Calculated properties

We ran PET-OMAD-S (machine-learned potential) on cubic AlGa₃N₄ [P4̄3m, #215] and found that its energy relative to the composition-weighted average of GaN and AlN in their F4̄3m forms is -1.690 meV per atom.